Calculated properties

Calculations on an isolated slab with 2 metal-atom layers built from bulk ferroelectric Pca21 ZrO2 in the (111) orientation (c-axis polarization, 46 Å² cell, 4 H2O added to each surface, 1 H⁺ relocated from the positively poled to the negatively poled surface) with r²SCAN+rVV10 (remark: not checked against measurements) yield a (d_1,2 − d_bulk)/d_bulk for cation planes numbered from the +P face of -0.1 %.
Calculations on Ru_5/ZnO(10-10) (wurtzite, bare surface) (not reacted with the substrate) with PBEsol (remark: the same calculation in r2SCAN+rVV10 missed its lab check; the flat form isn't level) yield an energy of the heaped or upright form less the flat-lying form of -0.47 eV.
Calculations on substrate-free 1L 2H-MoS2 with one Al adatom with HSE06 (remark: depends on the cell's size; not checked against measurements) yield a neutral defect formation energy referenced to fcc Al of 2.10 eV.
Calculations on a zinc-for-aluminum substitution in corundum (Al2O3) (charge +1, spin 1, about C3 symmetry, nucleus: Al with 6 O at 1.84 to 1.98 Å, 1.9 Å from the atom with the most spin, mean of 3 alike) with DD-PBE0 on HSE06 geometries yield a spin density integrated over the atom's Voronoi cell of -0.003 electrons.
Calculations on a Zn atom (bonded to 4 O at 1.95 to 2.03 Å) in amorphous indium gallium zinc oxide with an atomic ratio of In:Ga:Zn = 1:3:6 (pristine, quenched model 3) with HSE06 on r²SCAN geometries (remark: such values missed their lab check; a learned potential made the glass) yield an electric quadrupole interaction constant C_Q(⁶⁷Zn) of 16.1 MHz.
Calculations on a Si dangling bond (backed by two Ge and one Si) with added Br near the interface of HfO2/SiO2 on Si0.75Ge0.25(001) strained to Si (0.6 Å into Si0.75Ge0.25 from interface 4, bottom Si0.75Ge0.25 (001) face / SiO2) with HSE06 (remark: one site in one model; the site was built around H, so may be tight; a lower structure may be missing; not checked against measurements) yield a Br binding energy at fixed charge state q = 0 (free-atom reference, positive = bound) of 2.21 eV, a Br BE w.r.t. isolated atom (Fermi level at Si0.75Ge0.25 VB maximum, positive = bound) of 2.21 eV, an energy gain on capture of a neutral Br atom from vacuum (Fermi level at the centre of the Si0.75Ge0.25 gap, positive if exothermic) of 2.21 eV and an energy released on binding a free Br atom with the Fermi level at the bottom of the Si0.75Ge0.25 conduction band of 1.78 eV.
Calculations on the band of the rock of NH2 bonded to Hf and Si (one mode per cell) at the reacting site after the step N-H* + HfCl4 → N-HfCl3* + HCl on Si(100)-(2×1) with 0.5 ML NH2 and 0.5 ML H (one of each on every dimer, NH2 all on one side of the row) (lateral cell size 1.2 nm²) with r²SCAN+rVV10 (remark: the product may have lower forms) yield a band position (harmonic approximation) of 576 cm⁻¹ and a harmonic freq. (deuterated, H → D) of 480 cm⁻¹.
With harmonic transition-state theory on optB88-vdW//rev-vdW-DF2, we obtain for surface decomposition of CHC* to C2* + H* on the Si termination of TiSi2(111) in the C54 phase (remark: the same calculation in rev-vdW-DF2 missed its lab check on barriers; the surface itself rearranges) a lg(k_fwd/s⁻¹) at 200 °C of 1.5, a lg(k_fwd/s⁻¹) at 300 °C of 3.6, a lg(k_fwd/s⁻¹) at 400 °C of 5.1 and a log10(k_rev/s⁻¹) at 300 °C, per site at unit coverages of 6.1.
With ωB97M-V//ωB97X-D3(BJ), we obtain for the gas-phase dissociation Nb(vinyl)F4⁻ → NbF4⁻ + C2H3 (remark: not checked against measurements) an E_diss at 0 K of 2.85 eV.
With B3LYP-D4/C-PCM, we obtain for H3O⁺-assisted Si–N bond scission by HF in water at a corner SiF-NH unit of the silicon nitride cage cluster Si4(NH)6 with its remaining corners capped by H (3 extra explicit H2O, [preassociated etchant] = 1 M, associative mechanism) (remark: this method missed its lab check; ωB97M-V's Si-N barriers are far below those from measured etch rates) a rise in G at 25 °C evaluated between the same two points as the ωB97M-V barrier of 18.4 kJ/mol.
With r²SCAN+rVV10//rev-vdW-DF2, we obtain for the reaction CH3N* → CH2N* + H* on Cu(111) (remark: not checked against measurements) an energy change of the surface reaction, each species adsorbed on its own of 0.21 eV.
Calculations on N_i (intralayer) in free-standing monolayer 2H-MoTe2 with HSE06 (remark: the defect holds the carrier little better than the perfect sheet does; a charge is only barely stable; such values missed their lab check) yield a (1-/2-) CTL above the VBM of 1.85 eV, a (1-/2-) CTL below the CBM of -0.28 eV and a (-1/-2) charge transition level relative to the vacuum level of -3.37 eV.
With r2SCAN, we obtain for MoSi2 (space group No. 139) (C11b, [100](011) shear, all other σij = 0) (remark: past the first instability in r2SCAN) a shortest interatomic distance d(Mo–Si) at the highest stress for pairs that were neighbours before straining of 2.47 Å, a maximum Mo–Si bond length at peak stress (bonds as defined in the unstrained crystal) of 2.93 Å, a min. Si-Si distance at max. stress (neighbors defined at zero strain) of 2.46 Å and a d_max(Si–Si) at peak stress over the neighbour pairs of the undeformed lattice of 2.85 Å.
With scalar-relativistic r²SCAN, we obtain for an isolated neutral Al–Nb atom pair (lowest-energy electronic state found) a ΔE from the lowest to the next-lowest electronic configuration found at R = 1.2 Å of 0.74 eV, a ΔE from the lowest to the next-lowest electronic configuration found at R = 1.3 Å of 0.41 eV, a ΔE from the lowest to the next-lowest electronic configuration found at R = 1.4 Å of 0.04 eV, a ΔE from the lowest to the next-lowest electronic configuration found at R = 1.5 Å of 0.46 eV, a ΔE from the lowest to the next-lowest electronic configuration found at R = 1.6 Å of 0.72 eV and a ΔE from the lowest to the next-lowest electronic configuration found at R = 1.8 Å of 0.33 eV.
With HSE06, we obtain for Si on N's site in wurtzite AlN (space group P63mc) (charge 0, spin 1/2, about C1 symmetry, nucleus: Si with 4 Al at 2.22 to 2.27 Å, part of the defect and with the most spin) (remark: the isotropic part lacks core polarization) a ²⁹Si A-tensor principal component of least magnitude of 73.7 MHz, a ²⁹Si hyperfine parameter A2 (principal values ordered by magnitude) of 75.0 MHz and a largest-magnitude principal value of the ²⁹Si hyperfine tensor of -141 MHz.
With r²SCAN+rVV10, we obtain for the polar Pca2₁ phase of ZrO2 with 6.25 cat.% Ga and 6.25 cat.% Ta (at zero stress, single quasirandom Zr28Ga2Ta2O64 supercell without domain walls, tensor axes: 1 long axis, 3 along P (P = 0 in fluorite)) (remark: not checked against measurements) a 33 component of the piezoelectric strain tensor d of -2.5 pm/V, a 31 component of the piezoelectric strain tensor d of -5.6 pm/V, a 32 component of the piezoelectric strain tensor d of -3.3 pm/V, a 15 component of the piezoelectric strain tensor d of -4.7 pm/V, a 24 component of the piezoelectric strain tensor d of 11.0 pm/V and a d33,f of a substrate-clamped film along the c axis of -4.98 pm/V.
With PBEsol on rescaled r²SCAN geometries, we obtain for an extra H atom in amorphous WSi2 (in one cell, at the highest saddle of the easiest endless path, with nearby atoms W 1.81, W 1.82, W 1.86 Å away, without zero-point energy) (remark: not checked against measurements; the chain of hops may not join up in DFT; for H in metallic glasses such barriers are mostly above the measured ones; a learned potential made the glass) a permeation activation energy EP per atom with respect to H2 gas of 0.81 eV and a diffusion activation energy of 1.00 eV.
With PBEsol, we obtain for the close-packed step with a triangular microfacet (type B) between (111) terraces of Rh (space group No. 225) (average over 9-fold coordinated Rh atoms (neighbors within 3.20 Å) on the stepped (221) surface with 7.7 Å wide terraces and unreconstructed single-layer steps) a displacement u⊥ from the bulk lattice site (normal to the vicinal plane, positive outwards) of -0.06 Å, a mean bond-length relaxation (d − d_bulk)/d_bulk of -1.0 % and a centroid of the occupied d-projected DOS with respect to EF of -2.64 eV.
Calculations on the reaction GaCl3(g) → GaCl2* + Cl* (dissociative adsorption; the two halves go to opposite ends of two neighbouring dimers) at whichever two nearby dimer atoms give the lowest path (bare Ge and bare Ge) on clean Ge(001)-(2×1) (2.56 nm² slab cell) with rev-vdW-DF2//r²SCAN+rVV10 (remark: r2SCAN+rVV10 missed its lab check on barriers; a higher saddle may lie on the way; a lower path may exist; other bonds change too) yield a reverse barrier of 0.52 eV.
Calculations on one HCl molecule in amorphous Si46N32C26H28 (SiCN:H, [H] = 21 at.%) (lowest-energy site in one cell, centered 2.26 Å from the nearest atom of the pristine glass, shortest contact H–C 1.90 Å) with r²SCAN+rVV10 (remark: not checked against measurements; the glass is a bond-switching model; for the intact gas, which may also react with the glass) yield an incorporation energy E_inc (free-gas reference, negative means bound) of 0.01 eV and a zero-point energy (ZPE) contribution to the energy of solution of 0.05 eV.
Calculations on substitutional N at the O site in a-InGaZnO with In:Ga:Zn = 10:1:1 (former O site (4 × In, originally 2.15, 2.15, 2.21, 2.21 Å), EF at CB edge, vs. 1/2 N2 and 1/2 O2) with r2SCAN (remark: a learned potential made the glass; not checked against measurements, and a related check on crystals missed; one site in one model) yield a formation energy of the defect in the +1 charge state of 5.85 eV and a formation energy of the defect in the -1 charge state of 4.17 eV.
Calculations on an isolated pair of neutral Cs and W atoms (lowest electronic state found, relative to the separate atoms) with scalar-relativistic Hartree-Fock (remark: not checked against measurements; lacks spin-orbit coupling, which matters here) yield an interatomic potential energy U(r) at r = 1.2 Å of 148.8 eV, an interatomic potential energy U(r) at r = 1.3 Å of 102.0 eV, an interatomic potential energy U(r) at r = 1.4 Å of 69.85 eV, an interatomic potential energy U(r) at r = 1.5 Å of 48.44 eV, an interatomic potential energy U(r) at r = 1.6 Å of 33.85 eV and an interatomic potential energy U(r) at r = 1.8 Å of 16.62 eV.
With transition-state theory on optB88-vdW//r²SCAN+rVV10, we obtain for the reaction [CHO2]* + Hf(NMe2)4 → NMe2* + [CHO2]Hf(NMe2)3 (Hf(NMe2)4 = tetrakis(dimethylamido)hafnium) at a full inhibitor layer of HCOOH (bound by HCOOH + NH2* → CHO2* + NH3; 4.3 per nm²), less one molecule per cell, on amorphous Si3N4 surface with 4.3 NH2 nm⁻² and 4.3 NH nm⁻² (cell footprint 1.16 nm², gas pressure set to 10 Pa) (remark: not checked against measurements; an unconfirmed saddle; its edge-sharing tetrahedra may be unusually reactive; one patch of a glass that a learned potential made; the slab has a lower form; with estimated vibrations) a common logarithm of the net per-site reaction rate in s⁻¹ at 150 °C, competition from other reactions ignored of -3.4, a common logarithm of the net per-site reaction rate in s⁻¹ at 250 °C, competition from other reactions ignored of -3.8 and a common logarithm of the net per-site reaction rate in s⁻¹ at 350 °C, competition from other reactions ignored of -4.1.
With LAK on r²SCAN geometries, we obtain for an O atom (bonded to 2 In and 2 Zn; 3.17 Å from the defect) at an O vacancy holding one H (charge -1; as H on metal; the missing O was bonded to 2 Ga and 1 Zn; nearest metals Ga at 1.4 Å, Ga at 1.4 Å, Zn at 1.9 Å, Ga at 3.8 Å and In at 3.8 Å) in low-density amorphous structure of InGaZnO4 at 5.24 grams per cubic centimetre (remark: such values missed their lab check; a learned potential made the glass; metals trap two of the electrons, and in HSE06 such forms are almost never as stable as charge +1) a C_Q(¹⁷O) of 2.24 MHz.
Calculations on the reaction CF2CCHC(CF2)O* → CFCCHC(CF2)O* + F* on Al-terminated θ-CuAl2(001) with r²SCAN+rVV10//rev-vdW-DF2 (remark: the same calculation in rev-vdW-DF2 missed its lab check) yield an ETS − EIS, with the adsorbed reactant as initial state of 0.16 eV.
Calculations on the reaction [C6H6N]* + Mo(PhEt)2 → [C6H6N]Mo(PhEt)* + PhEt (Mo(PhEt)2 = bis(ethylbenzene)molybdenum) at a full inhibitor layer of aniline (bound by aniline → C6H6N* + ½ H2; 4.5 per nm²), less one molecule per cell, on bare TiN(100) (1.78 nm² cell, gas at 10 Pa) with transition-state theory on rev-vdW-DF2//r²SCAN+rVV10 (remark: not checked against measurements; a structure isn't fully relaxed; no saddle was found; the products lie above the transition state; with estimated vibrations) yield a common logarithm of the net per-site reaction rate in s⁻¹ at 150 °C, competition from other reactions ignored of -13.8, a common logarithm of the net per-site reaction rate in s⁻¹ at 250 °C, competition from other reactions ignored of -10.9 and a common logarithm of the net per-site reaction rate in s⁻¹ at 350 °C, competition from other reactions ignored of -9.0.
Calculations on AbC AcB-stacked antiparallel bilayer PtS2 (site order bottom to top, uppercase = anion, symmetric double-gate doping, Tel = 300 K, fixed ions, ΔV = V_vac(top) − V_vac(bottom), each extrapolated to the midplane of the outermost atoms) with rev-vdW-DF2 (remark: the same calculation in r2SCAN+rVV10 missed its lab check) yield a potential step at an electron density of 3×10¹³ cm⁻² of 79.0 mV.
Calculations on an O atom (neighbours Zn at 1.94 Å (which has 4 O), In at 2.09 Å (6 O), In at 2.15 Å (6 O), Zn at 2.17 Å (5 O)) in amorphous indium gallium zinc oxide with an atomic ratio of In:Ga:Zn = 4:2:3 (defect-free, melt-quenched sample 2, broadened by 1 eV, energy scale aligned to the experimental peak of ZnO) with r²SCAN with a full core hole (remark: not checked against measurements; a learned potential made the glass) yield an O K-edge absorption intensity at the top of peak 1 of 3 (as a cross section) of 0.89 Mb, an O K-edge XAS intensity at the top of peak 2 of 3 (as a cross section) of 0.85 Mb and an O K-edge absorption cross section at the 3rd of 3 peaks of 0.71 Mb.
Calculations on the reaction SiHCH3* → SiCH3* + H* on Ni-terminated δ-Ni2Si(100) (axes b < a < c) with harmonic transition-state theory on RPBE//rev-vdW-DF2 yield a lg(k_fwd/s⁻¹) at 200 °C of 11.0, a lg(k_fwd/s⁻¹) at 300 °C of 11.5, a lg(k_fwd/s⁻¹) at 400 °C of 11.8 and a log10(k_rev/s⁻¹) at 300 °C, per site at unit coverages of 10.9.
Calculations on the reaction Al(CH3)2ClF* → Al(CH3)2F* + Cl* on Al-terminated γ-TiAl(110) with RPBE//rev-vdW-DF2 (remark: this method puts whole depositions too far uphill) yield an energy change of the surface reaction, each species adsorbed on its own of 0.41 eV.
With r2SCAN, we obtain for interstitial H in NbN (space group P-6m2) (most stable site, H next to 3 Nb and 6 N) a lowest of the three local vibrational mode energies of H (host atoms fixed) of 87 meV, a second-lowest of the three local vibrational mode energies of H (host atoms fixed) of 249 meV and a vibrational quantum hν of H in a rigid host (stiffest of three modes) of 249 meV.
With ωB97M-V//r²SCAN+rVV10, we obtain for the reaction O-H* + Si(nPr)(OMe)3 → O-Si(nPr)(OMe)2* + MeOH (Si(nPr)(OMe)3 = trimethoxy(propyl)silane) on amorphous Ta2O5 with 4.7 OH/nm² (lateral cell area: 1.27 nm²) (remark: not checked against measurements; one patch of a glass that a learned potential made; other bonds change too; the slab has a lower form) an adsorbed-product state energy with respect to the isolated reactants of -1.91 eV, a ΔE_rxn (separated reactants → separated products) of -1.14 eV and a by-product desorption energy of 0.77 eV.